First-principles data

RPBE ΔSCF on r2SCAN+rVV10 geometries run on bare Re(0001), surface Re atom (bonded to 9 Re, and to C and Si of the adsorbate; 0.1 Å above the adsorbate-free surface's top heavy atom) beside the adsorbed product of the step SiMe3(NMe2) → SiMe3* + NMe2*, coverage 0.95 per nm² (remark: its lab check passed, but had no case like this; the product may have lower forms) finished: EB(Re 4f7/2) (EF = 0, calibrated to one experimental line) = 40.40 eV, Re 4f7/2 BE shift from the substrate signal = -0.04 eV
DFT-HSE06 run on C-substituted o-HfO2 (Pca2₁, polar) with C on 3.12% of anion sites and compensating vacancies on 3.12% of O sites, cell and ions relaxed to zero stress, Hf32C2O60 cell, single-domain state, 1 along the long axis, 3 along P measured from the fluorite phase (remark: not checked against measurements) finished: C44 = 91 GPa, C55 = 84 GPa, C66 = 123 GPa
HSE06 on r2SCAN geometries run on amorphous oxide of Ga and Zn in the atomic ratio 1:5, O atom (bonded to 4 Zn; 3.38 Å from the defect) at an O vacancy holding one H (charge -1; as H on metal; the missing O was bonded to 4 Zn; nearest metals Zn at 1.6 Å, Zn at 1.8 Å, Zn at 1.8 Å, Zn at 2.5 Å and Zn at 3.4 Å) (remark: such values missed their lab check; a learned potential made the glass; metals trap two of the electrons, and in HSE06 such forms are almost never as stable as charge +1) finished: ¹⁷O quadrupolar coupling constant C_Q = -1.67 MHz
DFT-HSE06 run on bixbyite In2O3 in Ia-3, interstitial H next to interstitial O, net spin 1 μB at charge +2 and 0 μB at charge +1, in a metastable form at charge +2 (remark: the pair isn't bound at some charges; from an extrapolated curve; such values missed their lab check) finished: reorganization energy in charge state +2, from the optimized geometry of charge state +1 = 1.24 eV, Huang–Rhys factor on the q = +2 potential energy surface, starting from the q = +1 structure = 36
rev-vdW-DF2 on r2SCAN+rVV10 geometries run on individual Ti atom on a free-standing 1H-MoTe2 monolayer in which O occupies one Te site of the upper Te plane (remark: the same calculation in r2SCAN+rVV10 missed its lab check; at its deepest site the atom has taken the place of one Mo, which it pushed off) finished: depth of the deepest binding site below the free-atom energy (positive if bound) = 5.50 eV, ΔE at the most stable site, relative to an adatom on the defect-free sheet = -3.54 eV
transition-state theory on r2SCAN+rVV10 run on single Mn adatom on a bare wurtzite ZnO (10-10) slab (remark: this method missed its lab check on barriers; the search for paths was incomplete; the adatom is metastable, as it's lower once it enters or rearranges the surface) finished: surface-diffusion hop rate per path, second-lowest-barrier direction, 25 °C = 9.8e-13 s⁻¹, surface-diffusion hop rate per path, second-lowest-barrier direction, 100 °C = 1.2e-07 s⁻¹, surface-diffusion hop rate per path, second-lowest-barrier direction, 250 °C = 0.071 s⁻¹, surface-diffusion hop rate per path, second-lowest-barrier direction, 400 °C = 110 s⁻¹
LAK on r2SCAN geometries run on amorphous InGaZnO_x (In/Ga/Zn molar ratio 5/1/6), Zn atom (neighbours O at 1.97, 1.98 and 1.98 Å; H at 1.59 Å; nearest metal Zn at 2.84 Å; 1.59 Å from the defect) at an O vacancy with one H 2.5 Å away (charge -1; as H on metal; the missing O was bonded to 2 In and 2 Zn; the metals nearest to the vacant site are In at 1.6 Å, In at 1.9 Å, In at 2.5 Å, Zn at 2.5 Å and Zn at 2.8 Å) (remark: such values missed their lab check; a learned potential made the glass; it may ionize in a larger cell; metals trap two of the electrons, and in HSE06 such forms are almost never as stable as charge +1; includes a lasting rearrangement of the glass) finished: C_Q(⁶⁷Zn) = 12.4 MHz, quadrupolar asymmetry = 0.07
PBEsol on r2SCAN+rVV10 geometries run on short-circuited Co(0001)/wurtzite ZnO(0001)/Co(0001) capacitor, 8 cation planes thick, hcp Co strained to fit the film, abrupt single-domain model (remark: not checked against measurements; an electrode reconstructed; carriers spilled into the film in r2SCAN+rVV10, so barriers and fields reflect a pinned band edge, not the interface) finished: E⊥ in the film (normal to the film plane, negative if opposing P) = 3.9 MV/cm
r2SCAN molecular dynamics run on GaSb in F-43m, recoiling Sb atom, bonded to 4 Ga, 144-atom cell at 0 K, kicked about 3° off [100], 52° from pointing at a bonded neighbour, on a line that passes 2.0 Å from the Ga atom 4.7 Å ahead, one trajectory after a recoil of 13.1 eV finished: recoil atom displacement after 864.98 fs = 1.57 Å, recoil atom displacement after 1292.48 fs = 2.34 Å, recoil atom displacement after 1937.48 fs = 2.51 Å
LAK on r2SCAN geometries run on crystalline silicon (Fd-3m) doped to 1.5×10²¹ cm⁻³ with substitutional zinc (3.12 atomic percent), non-SOC calculation, ordered array of neutral impurities, host at its undoped r2SCAN lattice constants (remark: not checked against measurements) finished: rigid-band EV − EF of the undoped host at the same hole density = 0.594 eV, rigid-band density of states at the Fermi level of the undoped host at the same hole concentration = 8.9e+21 per eV per cm³
rev-vdW-DF2 run on solid Ca(C13H22N)2 (C13H22N has SMILES Cc1c(C)c(CCN(C)C)[c-](C)c1C), molecular crystal, R-3c symmetry, primitive-cell Z = 6, hypothetical structure with the Ba analogue as template finished: average Ca–C bond length = 2.712 Å, average Ca–N bond length = 2.705 Å, closest approach of carbon and hydrogen atoms in different molecules = 2.71 Å, min. intermol. C-C dist. = 3.36 Å, min. intermol. H-H dist. = 2.31 Å
ωB97M-V//r2SCAN+rVV10 run on α-cristobalite SiO2(101) with 4.9 F per nm², ligand transfer F* + HfCl4 → Cl* + HfFCl3, which hands Cl to a top Si atom (originally bonded to 3 O and 1 F), 1.63 nm² cell (remark: not checked against measurements) finished: adsorption energy of the unreacted molecule (negative = exothermic) = -0.47 eV, ΔE (separated reactants → separated products) = 0.31 eV, reaction energy from the separated reactants to the adsorbed products, before desorption = -0.20 eV, product desorption energy = 0.51 eV
DFT-r2SCAN run on amorphous In-Zn oxide (In:Zn = 1:2), In atom (bonded to 5 O; 3.51 Å from the defect) at an O vacancy (charge 0; the missing O was bonded to 1 In and 3 Zn; nearest metals Zn at 1.7 Å, Zn at 1.8 Å, In at 2.2 Å, Zn at 2.7 Å and In at 3.0 Å) (remark: such values missed their lab check, which had only other elements; a learned potential made the glass; it may ionize in a larger cell; includes a lasting rearrangement of the glass) finished: ¹¹⁵In NQCC (C_Q) = -275 MHz, quadrupolar asymmetry = 0.64
HSE06 ΔSCF on r2SCAN geometries run on amorphous InGaZnO_x (In/Ga/Zn molar ratio 1/2/1), O atom (of those within 4 Å) whose 1s level changes most at an O vacancy holding one H (charge -1; with two electrons trapped on metals) (remark: not checked against measurements; a learned potential made the glass; some sites may ionize in a larger cell; some sites aren't minima in HSE06; some sites include a lasting rearrangement of the glass; most sites are probably less stable than at charge +1) finished: 1σ of the O 1s CLS (N = 28 sites) = 0.43 eV
HSE06 ΔSCF on r2SCAN geometries run on ZrSiO4 in I41/amd, vacancy of O next to a vacancy of O, charge -2, atom: Si with 3 O at 1.70 to 1.71 Å, 1.3 Å from the defect (remark: such values missed their lab check; the frozen core may make Si's shifts 10 to 20% too large) finished: Si 2p core-level binding energy shift from the defect-free crystal = -2.02 eV
DFT-r2SCAN run on a Ge vacancy near the interface of Al2O3 on Ge(001), 7.6 Å into the Ge from interface 1, the upper (001) face of Ge against Al2O3, at a site bonded to 4 Ge (remark: one site in one model; a nearby site is lower; a lower state of another sort isn't counted; not converged with the cell's size; the same calculation in HSE06 missed its lab check) finished: U_eff (q = -2) = 0.49 eV
HSE06-D3(BJ) on r2SCAN+rVV10 geometries run on an antiparallel bilayer of H-WTe2 on SnS2 in AbC AcA stacking, sites lettered from the bottom, anions in capitals, strained to a common lattice (remark: not checked against measurements) finished: Δφ (electrostatic potential in vacuum, above minus below) = 132.5 mV
ωB97M-V//ωB97X-D3(BJ) run on gas-phase dissociation V(NtBu)I3⁺ → V(NtBu)I2 + I⁺ (remark: not checked against measurements; far from the other functionals; the double hybrid and the other functionals disagree; includes a large, rough spin-orbit shift) finished: fragmentation energy at 0 K = 3.34 eV
r2SCAN+rVV10 run on α-Al2O3 (0001) (hydroxylated, bridging OH: 15.3 nm⁻²), Si atom (in Cl4Si2; bonded to Cl and Si, and to 2 O of the surface) of the adsorbed product of the step O-H* + O-Si(SiCl3)Cl2* → (O)2Si(SiCl3)Cl* + HCl (earlier: Si2Cl6 binds at O-H and loses Cl as HCl; SiCl3 = trichlorosilyl), surface coverage 0.73 nm⁻² (remark: the product may have lower forms) finished: bonded Si–Cl distance = 2.09 Å, bonded Si–Si distance = 2.37 Å, min. Si-O bond length (to surface) = 1.61 Å, longest Si–O bond length to the surface = 1.63 Å, perpendicular height above the outermost heavy atom of the adsorbate-free substrate = 1.2 Å
r2SCAN on r2SCAN+rVV10 geometries run on bare, unpassivated (100) TiN, surface Ti atom (bonded to 5 N, and to N of the adsorbate; 0.3 Å above the adsorbate-free surface's top heavy atom) beside the adsorbed product of the step SiH3* → SiH2* + H* (earlier: SiH3(NiPr2) dissociates at its bond to NiPr2), surface coverage 0.86 nm⁻² (remark: the product may have lower forms) finished: ground-state q_Bader(Ti) = 1.97 e, Bader charge on core-ionised Ti, counting the hole's positive charge = 1.60 e
HSE06 + one-dimensional multiphonon theory run on cubic yttrium(III) oxide, substitutional germanium impurity at the yttrium site (GeY), 6-coordinate Y site, mean Y–O bond length 2.28 Å, spin-only moments 1 μB (charge -2) and 0 μB (charge -3) (remark: such values missed their lab check badly, and real capture can be far faster) finished: σn (direct multiphonon, 300 K, q = -2) = 8.9e-21 cm², σn (direct multiphonon, 150 K, q = -2) = 3.7e-22 cm², σn (direct multiphonon, 450 K, q = -2) = 4.2e-20 cm², nonradiative electron capture coefficient at 300 K, direct multiphonon emission, for a center initially in charge state -2 = 1.4e-13 cm³/s, local Arrhenius activation energy of the electron-capture cross-section σn at about 300 K, trap charge -2 before capture = 0.11 eV
r2SCAN on r2SCAN+rVV10 geometries run on amorphous HfO2 surface with F at an areal density of 6.7 atoms/nm², surface Hf atom (bonded to 5 O and F, and to Br of the adsorbate; 3.2 Å below the adsorbate-free surface's top heavy atom) beside reacted HBr (split into Br (on Hf) and H (on O)), surface coverage 0.84 nm⁻² (remark: one small patch, and a learned potential made the glass; the surface is metastable, as it has a lower form; other products may be lower) finished: ground-state q_Bader(Hf) = 2.62 e, Bader charge on core-ionised Hf, counting the hole's positive charge = 2.71 e
RPBE on rescaled r2SCAN geometries run on cubic Mo (molybdenum) in Im-3m, #229, interstitial nitrogen atom paired with a substitutional phosphorus atom on the molybdenum site, 108-site cell, 2.84 Å separation, no common host neighbours, N with 5 Mo neighbours (remark: not checked against measurements; the interaction reaches far, so further shells and periodic images may matter; may not be converged with the k-mesh) finished: binding energy (positive for attraction) = 0.087 eV
PBEsol + Kubo-Greenwood run on Ta48C12N40 (amorphous), melt-quenched, static structure (remark: the same calculation in r2SCAN missed its lab check on glasses; the true value may be far higher, owing to localization; some light atoms bonded to each other; a learned potential made the glass) finished: residual electrical resistivity = 287 μΩ·cm
DFT-r2SCAN run on amorphous In-Ga-Zn oxide (In:Ga:Zn = 4:1:1), Zn atom (neighbours O at 1.88, 2.00 and 2.06 Å; H at 1.62 Å; nearest metal In at 3.02 Å; 1.62 Å from the defect) at an O vacancy holding one H (charge -1; as H on metal; the missing O was bonded to 3 In and 1 Zn; nearest metals In at 1.9 Å, Zn at 2.2 Å, In at 2.3 Å, In at 2.5 Å and Ga at 3.2 Å) (remark: such values missed their lab check; a learned potential made the glass; it may ionize in a larger cell; metals trap two of the electrons, and in HSE06 such forms are almost never as stable as charge +1) finished: C_Q(⁶⁷Zn) = -20.7 MHz, quadrupolar asymmetry = 0.81
DFT-r2SCAN run on ZrO2 in the polar orthorhombic Pca2_1 structure with N substituted on 3.12% and Cl on 3.12% of the anion sites, cell and ions relaxed to zero stress, Zr32O60N2Cl2 cell, single-domain state, 1 along the long axis, 3 along P measured from the fluorite phase (remark: not checked against measurements) finished: piezoelectric stress coefficient e33 = -1.44 C m⁻², piezoelectric stress coefficient e31 = -2.08 C m⁻², piezoelectric stress coefficient e32 = -2.00 C m⁻², piezoelectric stress coefficient e15 = -0.37 C m⁻², piezoelectric stress coefficient e24 = 0.63 C m⁻²
PBE0-D3(BJ)//ωB97X-D3(BJ) run on WOF4 + SiH3 → WOF3 + SiH3F (abstraction, gas phase) (remark: the same calculation in ωB97M-V missed its lab check on activation energies; a lower saddle may exist; strong spin-orbit coupling is left out) finished: doublet TS enthalpy relative to isolated reactants (T = 298 K) = 14.7 kJ mol⁻¹
binary-encounter-Bethe (BEB) theory on G0W0 levels//ωB97X-D3(BJ) run on gaseous PMe2(iPr), name: isopropyldimethylphosphine (remark: not checked against measurements) finished: peak position of the electron-impact ionization cross section = 68 eV
optB88-vdW//rev-vdW-DF2 run on the reaction Hf(CH3)* + H* → Hf* + CH4* on Hf/N-terminated HfN(100) (remark: this method puts whole depositions too far uphill) finished: reaction energy for separately adsorbed reactants and products = 0.92 eV
HSE06-D3(BJ)//r2SCAN+rVV10 run on clean InP(110), reaction Al(CH3)3(g) → Al(CH3)2* + CH3* (dissociative adsorption; Al(CH3)2 goes to the P atom and CH3 to the In atom) at two top atoms that face each other across a trough (bare In and bare P), 1.47 nm² cell (remark: its k-points omit Γ, so the gap may be too wide) finished: theoretical thin-slab Eg including surface states prior to reaction = 2.37 eV, top of the slab's occupied states referenced to vacuum before the step = -5.83 eV, energy of the slab's lowest unoccupied state relative to the vacuum level before reaction = -3.46 eV
rev-vdW-DF2 run on splitting of surface-bound BF into adsorbed boron and fluorine atoms on Ir(100) finished: B-F bond length in the transition state (breaking bond) = 2.10 Å, magnitude of the imaginary frequency at the transition state in the rigid-slab approximation = 220 cm^-1, net adsorbate charge at the transition state from Bader analysis = -0.22 e, ZPE(TS) − ZPE(reactant state) = -0.03 eV
ωB97X-D3(BJ) run on vapor-phase SiCl2 insertion into a bond of RuCl2(CO)3 producing Ru(SiCl3)Cl(CO)3 finished: Ru···Cl distance for the cleaved bond in the product = 3.62 Å, product Mayer bond order for the broken ruthenium–chlorine bond = 0.04, distance between the newly bonded Ru and Si atoms in the product = 2.28 Å, Mayer bond order (MBO) of the newly formed Ru–Si bond in the product = 1.09, distance between the newly bonded Si and Cl atoms in the product = 2.05 Å, Mayer bond order (MBO) of the newly formed Si–Cl bond in the product = 1.18